First-principles data

Compound	System	Theory	Remark	Result
orthorhombic (Pca2_1) HfO2(001) ferroelectric capacitor with Mo(110) electrodes at zero bias	8 cation planes thick, bcc Mo strained to fit the film, abrupt single-domain model, polarization counted from cubic fluorite, with 1/2 N added for each outermost cation at its top interface, polarized away from the top interface, at the interface that the polarization points away from	r2SCAN+rVV10	not checked against measurements	areal number density of film N to electrode Mo contacts 11.5 per nm²; minimum N(film)–Mo(electrode) interatomic distance d_min 2.01 Å; mean separation of film N and electrode Mo atoms in contact across the interface 2.07 Å; areal number density of film O to electrode Mo contacts 19.1 per nm²; minimum O(film)–Mo(electrode) interatomic distance d_min 2.09 Å; mean separation of film O and electrode Mo atoms in contact across the interface 2.22 Å
wurtzite-phase Al0.67Sc0.33N(0001) layer between two molybdenum (110) contacts held at the same potential	8 cation planes thick, ordered alloy with zigzag chains of the rarer cation, bcc Mo strained to fit the film, single domain, with 1/3 F added for each outermost cation at its top interface, polarized away from the top interface, at the interface that the polarization points away from	r2SCAN+rVV10	not checked against measurements; an interface reacted	areal number density of film N to electrode Mo contacts 22.9 per nm²; minimum N(film)–Mo(electrode) interatomic distance d_min 2.06 Å; mean separation of film N and electrode Mo atoms in contact across the interface 2.25 Å; areal number density of film Al to electrode Mo contacts 12.1 per nm²; minimum Al(film)–Mo(electrode) interatomic distance d_min 2.67 Å; mean separation of film Al and electrode Mo atoms in contact across the interface 2.96 Å